Computed values

When an interstitial hydrogen atom in ZnTe (charge state -1) is calculated with HSE06 (remark: rough, as an atom is too loosely held to be harmonic), the spring constant along the line from hydrogen to the 6th closest tellurium atom is 0.3 eV/Å².